Computed values

compound & symmetry & case & functional & result \\
\hline
Ge$_{3}$Si$_{3}$N$_{8}$ & R3, rhombohedral & strained +1.5% in shear between [0001] and [11$\bar{2}$0] & PBEsol & ΔE vs. the undeformed cell 0.772 meV atom⁻¹; shearing stress 1.584 GPa \\
columbite titanium dioxide & - & -0.8% [001] uniaxial strain & Buckingham (force field) & ΔE vs. the undeformed cell 0.547 meV atom⁻¹; σ (uniaxial, tension positive) -2.190 GPa \\
GeBiSbS$_{4}$ & - & freestanding sheet, in-plane ε$_{xx}$ = ε$_{yy}$ = +2% & LDA & ΔE vs. the undeformed cell 6.562 meV atom⁻¹; mean in-plane 2D stress (positive = tensile) 2.745 N/m \\
Cs$_{2}$ZnS$_{2}$ & Ibam, orthorhombic & (001) in-plane biaxial strain of +4.5%, no out-of-plane cell relaxation & PBE & ΔE vs. the undeformed cell 14.33 meV atom⁻¹; average of the two in-plane principal stresses (tension taken as positive) 1.252 GPa \\
Sn$_{4}$C$_{3}$Ge & P3m1, trigonal & biaxial ε$_{∥}$ = +1.5%, (11$\bar{2}$0) plane & PET-MAD-S 1.6 (machine-learned potential) & ΔE vs. the undeformed cell 5.007 meV atom⁻¹; average of the two in-plane principal stresses (tension taken as positive) 2.830 GPa \\
Sb$_{2}$STe$_{2}$ & - & freestanding sheet, in-plane ε$_{xx}$ = ε$_{yy}$ = +1.5% & SevenNet-l3i5 (machine-learned potential) & ΔE vs. the undeformed cell 2.562 meV atom⁻¹; mean in-plane 2D stress (positive = tensile) 0.887 N/m \\
germanium disulfide & - & freestanding sheet, uniaxial strain of +3% in the sheet plane, transverse to the shortest primitive vector, no Poisson relaxation & MACE-MPA-0 (machine-learned potential) & ΔE vs. the undeformed cell 6.171 meV atom⁻¹; uniaxial stress (tension positive) 1.524 N/m \\
Al3V3N8 & P-6 & +0.8% uniaxial strain along [1-100] & PBEsol & ΔE vs. the undeformed cell 0.283 meV atom⁻¹; σ (uniaxial, tension positive) 0.932 GPa \\
Ga$_{7}$AlAs$_{8}$ & Cm, monoclinic & biaxial ε$_{∥}$ = -2%, (100) plane & PET-OMAD-S (machine-learned potential) & ΔE vs. the undeformed cell 8.612 meV atom⁻¹; average of the two in-plane principal stresses (tension taken as positive) -3.128 GPa \\
Ge9Si & R3m & -1.5% biaxial strain in the (0001) plane, other dimensions held & Tersoff (force field) & ΔE vs. the undeformed cell 6.528 meV atom⁻¹; average of the two in-plane principal stresses (tension taken as positive) -3.222 GPa \\
cubic SrTiO3 & Pm-3m & -2% uniaxial strain along [110] & r²SCAN+rVV10 & ΔE vs. the undeformed cell 4.690 meV atom⁻¹; σ (uniaxial, tension positive) -6.389 GPa \\
cubic yttrium oxide & Ia$\bar{3}$, cubic & biaxial ε$_{∥}$ = +2.4%, (001) plane & PBEsol & ΔE vs. the undeformed cell 10.60 meV atom⁻¹; average of the two in-plane principal stresses (tension taken as positive) 4.885 GPa \\
CsLaS$_{2}$ & R$\bar{3}$m, rhombohedral & strained +4.5% in shear between [0001] and [1$\bar{1}$00] & PET-MAD-S 1.6 (machine-learned potential) & ΔE vs. the undeformed cell 4.929 meV atom⁻¹; shearing stress 1.105 GPa \\
WNb3Se7Te & P3m1 & +1.5% biaxial strain in the (0001) plane & r²SCAN+D3(BJ) & ΔE vs. the undeformed cell 5.593 meV atom⁻¹; average of the two in-plane principal stresses (tension taken as positive) 2.805 GPa \\
Ir$_{2}$GeSi & P2$_{1}$, monoclinic & biaxial ε$_{∥}$ = +0.75%, (001) plane & PBE & ΔE vs. the undeformed cell 1.300 meV atom⁻¹; average of the two in-plane principal stresses (tension taken as positive) 2.085 GPa \\
Cd$_{2}$SSe & R3m, rhombohedral & biaxial ε$_{∥}$ = -3%, (0001) plane & PBEsol & ΔE vs. the undeformed cell 14.72 meV atom⁻¹; average of the two in-plane principal stresses (tension taken as positive) -2.838 GPa \\